{"formula": "monoclinic IrV3O9(10-1) surface", "sg": "C2/c", "case": "outermost layer O, subsurface O, from the bulk band edges", "xc": "HSE06 hybrid DFT", "electron affinity (EA) [eV]": 5.94}